{"compound": "a-In-Zn-O (cation ratio In:Zn = 1:5)", "system": "O atom (bonded to 1 In and 3 Zn; 3.00 Å from the defect) at an O vacancy holding one H (charge -1; as H on metal; the missing O was bonded to 4 Zn; nearest metals Zn at 1.8 Å, Zn at 1.9 Å, Zn at 2.4 Å, Zn at 2.6 Å and Zn at 3.2 Å)", "method": "r²SCAN", "remark": "not checked against measurements; a learned potential made the glass; it may ionize in a larger cell; metals trap two of the electrons, and in HSE06 such forms are almost never as stable as charge +1; without the cell's charged background, about 0.2 eV higher per unit of positive charge; with the core hole its sign may differ", "initial-state chemical shift of the O 1s binding energy from its mean in the defect-free film [eV]": -0.05, "O 1s binding energy shift in the initial-state approximation, relative to the same atom without the defect [eV]": 0.07}
{"compound": "electron ionization of gaseous BaH with loss of a neutral hydrogen atom to leave Ba⁺ + 2e⁻", "method": "ωB97M-V//ωB97X-D3(BJ)", "remark": "not checked against measurements", "thermodynamic threshold energy at 0 K [eV]": 7.24}